Calculated properties

At the DFT-r2SCAN level, Ga₃BP₄ in I4̄2m (ordered, space group Fmm2) shows a configurational energy (P4̄m2 ordering taken as zero) of -54.96 meV per atom.